First-principles data

According to r²SCAN+rVV10, an R-type WSe2 homobilayer with AbA BcB stacking (at -1% biaxial strain, sites lettered from the bottom, anions in capitals) (remark: not checked against measurements) has a net number of electrons transferred per unit area from the lower layer to the upper layer of 1.27 ×10¹² cm⁻². At the r²SCAN+rVV10 level, an R-type MoSe2 homobilayer with AbA BcB stacking (under a vertical pressure of 1 GPa, sites lettered from the bottom, anions in capitals) (remark: not checked against measurements) shows a net number of electrons transferred per unit area from the lower layer to the upper layer of 1.97 ×10¹² cm⁻². At the r²SCAN+rVV10 level, an R-type MoS2 homobilayer with AbA BcB stacking (under a vertical pressure of 4 GPa, sites lettered from the bottom, anions in capitals) (remark: not checked against measurements) shows a net number of electrons transferred per unit area from the lower layer to the upper layer of 3.79 ×10¹² cm⁻². At the r²SCAN+rVV10 level, an R-type WS2 homobilayer with AbA BcB stacking (under a vertical pressure of 0.5 GPa, sites lettered from the bottom, anions in capitals) (remark: not checked against measurements) shows a net number of electrons transferred per unit area from the lower layer to the upper layer of 1.93 ×10¹² cm⁻². According to r²SCAN+rVV10, a Janus MoSSe homobilayer with atomic sequence Se-Mo-S-S-Mo-Se and stacking sequence AbA BcB from bottom to top (sites lettered from the bottom, anions in capitals) (remark: not checked against measurements) has a net number of electrons transferred per unit area from the lower layer to the upper layer of 2.11 ×10¹² cm⁻². According to r²SCAN+rVV10, parallel-stacked bilayer H-MoTe2 (AbA BcB) (under a vertical pressure of 2 GPa, sites lettered from the bottom, anions in capitals) (remark: not checked against measurements) has a net number of electrons transferred per unit area from the lower layer to the upper layer of 2.64 ×10¹² cm⁻².